Computed values

Formula  Case  Theory  Remark  Result
titanium impurity at the CSL Σ3 (112)[1-10] symmetric tilt boundary in face-centred cubic iridium  one solute per 0.72 nm² of boundary area  r2SCAN  not checked against measurements  segregation energy to the free surface, referenced to a substitutional solute in bulk Ir, most favourable site on either fracture surface (negative favours segregation) -0.29 eV
(101) surface of α-cristobalite SiO2 with 4.9 Q³ silanols per nm²  reaction Ga-O-H* + Sn(NMe2)4 → Ga-O-Sn(NMe2)3* + HNMe2 (next cycle's ligand exchange; following O-H* + GaMe3 → O-GaMe2* + CH4 and then O-GaMe2* + H2O → O-GaMe(OH)* + CH4 and then O-GaMe(OH)* + H2O → O-Ga(OH)2* + CH4; the grafted Ga is bonded to one O and one OH of the surface), in-plane supercell area of 1.63 nm²  r²SCAN+rVV10  not checked against measurements; includes a rearrangement of the surface; the starting surface has a lower form  initial-state adsorption energy ΔE_ads (negative if energetically favourable) -2.04 eV